Simulation summary

Compound & Case & Method & Remark & Result \\
\hline
dissociation of SiHN(C(CH3)(NCH3))(CH3)* into Me-amd* and SiH* on Ni/Si-terminated NiSi(111) & Me-amd: N,N'-dimethylacetamidinate & rev-vdW-DF2 & this method missed its lab check; the surface itself rearranges; the saddle has no imaginary mode on a rigid slab & Ea from the adsorbed reactant 0.24 eV \\
the reaction Mo(NH)F4* → MoF4* + NH* on Mo/N-terminated β-Mo2N(001) & - & r2SCAN+rVV10//rev-vdW-DF2 & the same calculation in rev-vdW-DF2 missed its lab check & Ea from the adsorbed reactant 1.60 eV \\
AlH(CH3)F_ads → Al(CH3)F_ads + H_ads on aluminum-terminated RuAl(100) & - & optB88-vdW//rev-vdW-DF2 & the same calculation in rev-vdW-DF2 missed its lab check & Ea from the adsorbed reactant 1.02 eV; transition-state energy relative to the gas-phase reactant -1.35 eV \\
reaction SiI* → I* + Si* on Si-terminated C49-TiSi2(021) (axes a < c < b) & - & r2SCAN+rVV10//rev-vdW-DF2 & the same calculation in rev-vdW-DF2 missed its lab check; the barrier may be too low, as DFT didn't follow the whole path & Ea from the adsorbed reactant 0.48 eV \\
CFO* → CF* + O* on W(110) & - & rev-vdW-DF2 & this method missed its lab check & Ea from the adsorbed reactant 0.24 eV \\
decomposition of adsorbed CH2C to adsorbed CH2 and adsorbed atomic carbon on the Rh(111) surface & - & r2SCAN+rVV10//rev-vdW-DF2 & the same calculation in rev-vdW-DF2 missed its lab check; the slab's lower magnetic state isn't used & Ea from the adsorbed reactant 1.56 eV \\
reaction SiOCH(CH2N(CH3)2)(CH3)* → dmap* + Si* on Ni(111) & dmap: 1-dimethylamino-2-propoxide & RPBE//rev-vdW-DF2 & - & Ea from the adsorbed reactant 1.45 eV \\
the reaction BH* → B* + H* on Cu(111) & - & r2SCAN+rVV10//rev-vdW-DF2 & the same calculation in rev-vdW-DF2 missed its lab check & Ea from the adsorbed reactant 1.20 eV \\
the reaction Mo(CH2CHCH2)4* → Mo(CH2CHCH2)3* + CH2CHCH2* on Mo(110) & - & optB88-vdW//rev-vdW-DF2 & the same calculation in rev-vdW-DF2 missed its lab check & Ea from the adsorbed reactant 0.55 eV; transition-state energy relative to the gas-phase reactant -1.61 eV \\
reaction Co(CH3CH(CH3)NCHCNCH(CH3)CH3)(iPr-dad)* → Co(iPr-dad)* + CH3CH(CH3)NCHCNCH(CH3)CH3* on Co/Si-terminated CoSi(100) & iPr-dad: 1,4-diisopropyl-1,4-diazabutadiene & r2SCAN+rVV10//rev-vdW-DF2 & the same calculation in rev-vdW-DF2 missed its lab check; the energy of spin polarization is rev-vdW-DF2's; the saddle has no imaginary mode on a rigid slab; close to its periodic image, so may depend on the cell's size; the barrier may be too low, as DFT didn't follow the whole path; the slab's lower magnetic state isn't used & Ea from the adsorbed reactant 0.88 eV \\
CH2CHCHCH* → CHCHCHCH* + H* on the Si-terminated (10-11) surface of hexagonal MoSi2 & - & rev-vdW-DF2 & this method missed its lab check; the barrier may be far too high, as the path may not begin at the reactant's lowest pose & Ea from the adsorbed reactant 0.82 eV \\
surface reaction SiHCl3_ads → SiHCl2_ads + Cl_ads on CoSi2(110), Co/Si termination & - & RPBE//rev-vdW-DF2 & it probably has a faster way to split; the reactant is unbound in this method, so this means little & Ea from the adsorbed reactant 0.67 eV \\